According to r2SCAN+D3(BJ)-ATM+SOC, sodium indium gallium telluride (Na2InGaTe4) (I-42m) has a theoretical VBM–CBM gap of 0.80 eV. At the r2SCAN meta-GGA level, Sr3PdAs4 (Immm) (+2.4% biaxial strain in the (001) plane) shows a theoretical VBM–CBM gap of 0.00 eV. According to DFT-LDA, MgCdSeTe (R3m) (cell parameters taken from MgZnSeTe) has a theoretical VBM–CBM gap of 0.92 eV. According to HSE12, Sc2Se2Te (Immm) has a theoretical VBM–CBM gap of 1.73 eV.